r²SCAN+rVV10 predicts that the reaction O-H* + BH3 → O-BH2* + H2 (first ligand exchange) on α-cristobalite SiO2(101) with 4.9 single silanols per nm² (1.63 nm² cell) has an ε_HOMO of the starting slab relative to the vacuum level of -8.31 eV, a vacuum-aligned lowest empty level of the slab before the surface reaction of -1.60 eV and a Δμ_⊥ per cell (TS minus unreacted surface, positive toward vacuum) of -0.27 e Å.

binary-encounter-Bethe (BEB) theory on G0W0 levels//ωB97X-D3(BJ) predicts that gaseous WF2Cl (name: chlorodifluorotungsten) (remark: not checked against measurements) has a total electron ionization cross section at 10 eV of 0.146 Å², a total electron ionization cross section at 12 eV of 0.528 Å², a total electron ionization cross section at 15 eV of 1.47 Å², a total electron ionization cross section at 20 eV of 3.73 Å², a total electron ionization cross section at 30 eV of 6.97 Å² and a total electron ionization cross section at 50 eV of 9.74 Å².

LC-ωPBE-D3(BJ)/SMD//B3LYP-D4 predicts that the aqueous cleavage of the Ge-O bond of Ge(GeH3)(OH)2-OGeH3 (a cluster model of germanium's native oxide) by HF with H3O⁺ (3 further explicit waters, etchant at 1 mol/L, its parts already together, associative path) (remark: this method missed its lab check) has a product-complex free energy at 25 °C, referenced to the free reactants of 0.9 kJ mol⁻¹.

r²SCAN+rVV10 gives 1L-NbOCl2 in the NbOI2-type phase (at +4% strain along the halogen-bridged axis with the other axis held, uniform polarization reversal at fixed lattice, s is the path length over all atoms) (remark: not checked against measurements) a polar metal displacement d_M along the metal–oxygen chain at reaction coordinate s = 0.04 Å of 0.10 Å, a polar metal displacement d_M along the metal–oxygen chain at reaction coordinate s = 0.09 Å of 0.08 Å, a polar metal displacement d_M along the metal–oxygen chain at reaction coordinate s = 0.13 Å of 0.05 Å, a polar metal displacement d_M along the metal–oxygen chain at reaction coordinate s = 0.18 Å of 0.02 Å and a polar metal displacement d_M along the metal–oxygen chain at reaction coordinate s = 0.24 Å of 0.00 Å.

r²SCAN on r²SCAN+rVV10 geometries predicts that a Ni atom (in C3NiO3; bonded to 3 C, and to 3 Rh of the surface) of the adsorbed product of the step Ni(CO)4 → Ni(CO)3* + CO* on clean (111) surface of rhodium (surface coverage 1.01 nm⁻²) (remark: the product may have lower forms) has an atoms-in-molecules (AIM) charge on Ni in the ground state of 0.45 e, a final-state Bader charge of Ni, including the core-hole charge of 0.52 e and an adsorbate Bader electron gain in the core-hole state (overstates charge transfer) of 0.85.

PBEsol on rescaled r²SCAN geometries gives a free-standing [001] nanowire (d = 1.27 nm) of titanium aluminide (TiAl) (P4/mmm) (indices of the four-atom cell, 32 atoms per repeat, Al16Ti16) (remark: not checked against measurements) an energy per atom relative to the bulk crystal at 0 K of 0.667 eV per atom and an energy relative to bulk, normalised to the nominal surface area (T = 0 K) of 2.14 J m-2.

RPBE gives one Al adatom on Al(111) with substitutional Pb at x = 0.25 in the first atomic layer (remark: not checked against measurements; a lower route may have been missed; the adatom is metastable, as it's lower once it enters or rearranges the surface; the added element's arrangement is assumed) an E_exch, barrier for swapping with a top-layer atom of 0.522 eV.

PBEsol on HSE06 geometries predicts that Fe on Ga's site next to In on Ga's site in wurtzite GaN (P63mc) (charge +1, spin 2, about Cs symmetry, nucleus: In with 4 N at 2.09 to 2.16 Å, part of the defect, 3.2 Å from the atom with the most spin) has a ¹¹⁵In nuclear quadrupole coupling constant of 142 MHz and a Voronoi spin population of the atom of 0.007 electrons.

r²SCAN molecular dynamics gives the recoil ejection of Ge from the surface of bare Si0.5Ge0.5(100), with buckled dimers (p(2×2)) (kick along the outward normal to the Ge atom, which has 3 Ge-Si bonds to the surface and lies 0.05 Å below the highest atom, 1.22 nm² cell at 0 K, one trajectory after a recoil of 8.459 eV) a kinetic energy of Ge along the surface normal at t = 10.69 fs of 7.80 eV, a kinetic energy of Ge along the surface normal at t = 23.09 fs of 6.18 eV, a kinetic energy of Ge along the surface normal at t = 37.33 fs of 4.40 eV, a kinetic energy of Ge along the surface normal at t = 51.22 fs of 3.28 eV, a kinetic energy of Ge along the surface normal at t = 70.45 fs of 2.40 eV and a kinetic energy of Ge along the surface normal at t = 92.23 fs of 1.79 eV.

r2SCAN meta-GGA gives interstitial Zn near the a-SiO2/a-InGaZnO4 interface in structure model 2 (0.0 Å into the amorphous InGaZnO4 from interface 1, bonded to 4 O at charge +2, Fermi level at the VBM of amorphous InGaZnO4, against hcp Zn) (remark: one site in one model; includes a wider rearrangement of the stack; the defect moves or rebonds away from this site; not converged with the cell's size; not checked against measurements) an E_f (q = +2) of -3.07 eV.

r²SCAN+rVV10 predicts that a C atom (bonded to 2 H, C and S) of intact adsorbed EtSH on hydroxylated m-HfO2(001) at a bridging OH coverage of 7.6 nm⁻² (surface coverage 0.95 nm⁻²) has a r(C-H) of 1.09 Å, an interatomic distance between bonded C atoms of 1.52 Å, a r(C-S) of 1.83 Å and a height z (z = 0 at the top heavy atom of the adsorbate-free surface) of 2.4 Å.

r2SCAN meta-GGA predicts that an O atom (bonded to 1 In and 2 Ga; 2.68 Å from the defect) at an O vacancy holding one H (charge -1; as H on metal; the missing O was bonded to 3 In and 1 Ga; nearest metals Ga at 1.5 Å, In at 2.4 Å, In at 2.4 Å, In at 2.5 Å and Ga at 3.6 Å) in amorphous InGaO_x (In/Ga = 1/1) (remark: not checked against measurements; a learned potential made the glass; it may ionize in a larger cell; metals trap two of the electrons, and in HSE06 such forms are almost never as stable as charge +1; without the cell's charged background, about 0.2 eV higher per unit of positive charge; with the core hole its sign may differ) has an O 1s binding energy shift without final-state effects, relative to the O average in the defect-free film of 0.16 eV and a ΔE_B(O 1s, initial state) with respect to the same site in the defect-free cell of -0.24 eV.

HSE06 on r²SCAN geometries gives Mn substituting for Al at the As core of the full 60° dislocation in aluminum arsenide (AlAs) (F-43m) (Burgers vector 1/2⟨110⟩, line along ⟨110⟩, glide plane (111), core structure: glide set, with a 5/7 ring and a single period, one defect per 16.1 Å of line) (remark: not checked against measurements) an equilibrium charge state q at the dislocation core for E_F = E_VBM + E_g/2 of 1 e, a ground-state charge of the defect in bulk material away from the dislocation, E_F at the middle of the band gap of -1 e, a +1/0 charge-state transition energy in the bulk crystal, away from the dislocation, referenced to the bulk valence band edge of 0.03 eV and a 0/-1 charge-state transition energy in the bulk crystal, away from the dislocation, referenced to the bulk valence band edge of 0.34 eV.

r²SCAN ΔSCF on r²SCAN+rVV10 geometries gives a Zn atom (in HOZn; bonded to O, and to 2 O of the surface) of the adsorbed product of the step O-ZnMe* + H2O → O-Zn(OH)* + CH4 (earlier: ZnMe2 binds at O-H and loses Me as CH4) on hydroxylated wurtzite ZnO(0001) (5.6 bridging OH/nm²) (surface coverage 0.92 nm⁻²) (remark: its lab check passed, but had no case like this; the slab has an unscreened polarization field; the product may have lower forms) a final-state contribution to the Zn 2p3/2 core-level shift relative to the substrate peak of 0.08 eV.

TASK on r²SCAN+rVV10 geometries predicts that hexagonal 2H-WSe2 (P63/mmc) with Se sites 2.08% occupied by Sb (6.7×10²⁰ dopants/cm³) (non-SOC calculation, bulk layered phase, ordered array of charge-neutral dopants, undoped lattice constants from r2SCAN+rVV10) (remark: not checked against measurements; the sampled k-points may miss some valleys) has a hole Fermi energy measured down from the top of the valence band of 0.244 eV and a distance of the Fermi level below the bottom of the conduction band of 1.587 eV.

ωB97X-D3(BJ) predicts that the gas-phase protolysis Ru(CH2CHCH2)2(cod) + HCOOH → Ru(CH2CHCH2)(HCOO)(cod) + CH3CHCH2 (cod: 1,5-cyclooctadiene) has a reacting Ru-C bond length in reactant 1 of 2.17 Å, a BO_Mayer(Ru–C) of the reacting bond in reactant 1 of 1.85, a Ru Hirshfeld charge (first reactant) of 0.40 e, a length of the reacting H–O bond in the second reactant of 0.97 Å and a H–O Mayer bond order in the second reactant (reacting bond) of 0.95.